We ran harmonic transition-state theory on optB88-vdW//rev-vdW-DF2 on the reaction Mo(CH2CHCH2)Cp(CO)2* → MoCp(CO)2* + CH2CHCH2* on Mo(321) precovered with 10.8 H per nm² (1.67 nm² cell) (remark: the same calculation in rev-vdW-DF2 missed its lab check on clean surfaces' barriers; may be too fast, as any rise to the separated fragments isn't counted) and found that its log10(reaction probability per collision from the gas) at 300 °C, site blocking by the layer ignored is 0.0.
We ran harmonic transition-state theory on optB88-vdW//rev-vdW-DF2 on the reaction N2H4* → NH2NH* + H* on Ru(0001) precovered with 1.3 cod per nm² (1.59 nm² cell, cod: 1,5-cyclooctadiene) (remark: the same calculation in rev-vdW-DF2 missed its lab check on clean surfaces' barriers; any barrier to entering the layer is left out) and found that its log10(reaction probability per collision from the gas) at 300 °C, site blocking by the layer ignored is -0.1.
We ran harmonic transition-state theory on r2SCAN+rVV10//rev-vdW-DF2 on the reaction Ir(hfac)(CO)2* → Ir(CO)2* + hfac* on Ir(211) precovered with 7.7 CO per nm² (1.82 nm² cell, hfac: hexafluoroacetylacetonate) (remark: the same calculation in rev-vdW-DF2 missed its lab check on clean surfaces' barriers; only an estimate, as no saddle converged; may be too fast, as any rise to the separated fragments isn't counted) and found that its log10(reaction probability per collision from the gas) at 300 °C, site blocking by the layer ignored is 0.0.
We ran harmonic transition-state theory on rev-vdW-DF2 on the bond-breaking step CH₃OH* → CH₂OH* + H* on chlorine-precovered rhodium (211), 5.6 Cl nm⁻² (1.07 nm² cell) (remark: this method missed its lab check on clean surfaces' barriers; the barrier may be too high, as the path starts above the reactants' lowest state; any barrier to entering the layer is left out) and found that its log10(reaction probability per collision from the gas) at 300 °C, site blocking by the layer ignored is -3.3.